Calculated properties

Within DD-PBE0 on HSE06 geometries, F on O's site next to Zr on La's site in hexagonal La2O3 (space group P-3m1) (charge +1, spin 1/2, on the O site with 6 La at a mean 2.73 Å, about C1 symmetry, nucleus: La with 7 O at 2.37 to 2.97 Å, 3.57 Å from the atom with the most spin) (remark: hardly checked against measurements for such a metal; the isotropic part lacks core polarization) is found to have an isotropic hyperfine constant a_iso of ¹³⁹La of -7.81 MHz and a b(¹³⁹La) (A∥ = a_iso + 2b) of 5.07 MHz.